{"formula": "CaGaNpCl6", "sg": "P-31c", "xc": "r2SCAN+U", "mean Bader charge (Ca) [e]": 1.60, "mean Bader charge (Ga) [e]": 0.80, "mean Bader charge (Np) [e]": 2.12, "mean Bader charge (Cl) [e]": -0.75}